{"formula": "Ga2SnSe4", "sg": "Cccm", "case": "holes", "xc": "r2SCAN with spin–orbit coupling", "highest power factor over relaxation time (with a coefficient of at least 100 microvolt per K, 300 K) [×10¹⁰ W/(m K² s)]": 6.8}
{"formula": "C16H11Cl4CsO6", "sg": "P-1, triclinic", "case": "p-type carriers", "xc": "r2SCAN with spin–orbit coupling", "remark": "The holes are so heavy that they may hop rather than move in bands, which the calculation assumes", "highest power factor over relaxation time (300 K) [×10¹⁰ W/(m K² s)]": 7.7, "highest power factor over relaxation time (600 K) [×10¹⁰ W/(m K² s)]": 8.1, "highest power factor over relaxation time (900 K) [×10¹⁰ W/(m K² s)]": 7.0}
{"formula": "GaO6Y3", "sg": "Cmc21, orthorhombic", "case": "p-type carriers", "xc": "HSE06 with spin–orbit coupling", "highest power factor over relaxation time (300 K) [×10¹⁰ W/(m K² s)]": 12, "highest power factor over relaxation time (600 K) [×10¹⁰ W/(m K² s)]": 18, "highest power factor over relaxation time (900 K) [×10¹⁰ W/(m K² s)]": 23}
{"formula": "Cs2P3", "sg": "Fmmm", "case": "electrons", "xc": "HSE06 with spin–orbit coupling", "highest power factor over relaxation time (with a coefficient of at least 100 microvolt per K, 300 K) [×10¹⁰ W/(m K² s)]": 8.8}